{"formula": "BNbO4", "sg": "No. 216", "xc": "r²SCAN+D3(BJ)-ATM", "remark": "without LO-TO splitting", "maximum zone-center phonon frequency (no LO-TO splitting) [1/cm]": 1139}